SeOF₂ (selenium oxydifluoride) in P1 (pressure: 2 GPa) was studied in HSE06+D3(BJ) (remark: without LO-TO splitting), where its highest zone-center phonon equals 1035 cm⁻¹.